Task: estimate the r2SCAN+SOC result for the Li_Pd defect in Pd1 Tl2 (space group I4/mcm, No. 140) (1/8 substitution).
Answer: density of states within about 0.4 eV of the Fermi energy 0.397 states/eV per atom

Q: What does r²SCAN give for the Sn_Ge defect in Ba1 Ge2 Pd1 Si1 (space group I4mm, No. 107) (1/10 substitution)?
A: The density of states within about 0.4 eV of the Fermi energy is 0.337 states/eV per atom.

Task: estimate the PBEsol result for the Co_Fe defect in Fe3 Ir1 Sc2 (space group R-3m, No. 166) (1/12 substitution).
Answer: density of states within about 0.4 eV of the Fermi energy 0.932 states/eV per atom, electron spin polarization in an energy window around EF -14.52 %, net spin magnetisation per cell 18.35 μB and highest spin moment of any atom 1.835 μB

Q: What does N12 give for IrRhCoAl3 (space group Pmm2)?
A: The density of states within about 0.4 eV of the Fermi energy is 0.388 states/eV per atom and the highest spin moment of any atom is 0.000 μB.

Task: estimate the SG4 result for Hf2 O1 Zr1 (space group C2, No. 5).
Answer: density of states within about 0.4 eV of the Fermi energy 0.595 states/eV per atom and excess enthalpy over a mechanical mixture of P6322 Zr3O and P6322 Hf3O 1.025 meV atom⁻¹

Task: estimate the HSE06 result for the V_Ti[0] defect (15-fold site) in Pt1 Sb5 Ti10 (space group I422, No. 97) (supercell of 32 atoms).
Answer: density of states within about 0.4 eV of the Fermi energy 0.601 states/eV per atom

Task: estimate the rev-vdW-DF2 result for Cu1 Pd1 Sc1 Sn1 (space group F-43m, No. 216).
Answer: density of states within about 0.4 eV of the Fermi energy 0.376 states/eV per atom

Task: estimate the HSE06 result for Ta substituting for W in WZnAl2 (space group I-4m2) (1 in 9).
Answer: density of states within about 0.4 eV of the Fermi energy 0.167 states/eV per atom

Task: estimate the HSEsol result for TaCr2 (space group Fd-3m).
Answer: density of states within about 0.4 eV of the Fermi energy 0.598 states/eV per atom

Q: What does r²SCAN give for the Hf_Mo[0] defect in Hf1 Mo1 Sb1 (space group I4/mmm, No. 139) (supercell of 30 atoms)?
A: The density of states within about 0.4 eV of the Fermi energy is 0.338 states/eV per atom.

Q: What does AM05 give for the C_O defect (6-fold site) in Cu2 O3 Sr1 (space group Cmmm, No. 65) (C doping level: 5.56%)?
A: The density of states within about 0.4 eV of the Fermi energy is 0.397 states/eV per atom.

Task: estimate the PBEsol result for TaNb3Ru (space group Cm).
Answer: density of states within about 0.4 eV of the Fermi energy 0.669 states/eV per atom and excess enthalpy over a mechanical mixture of R-3m Nb4Ru and R-3m Ta4Ru 12.69 meV atom⁻¹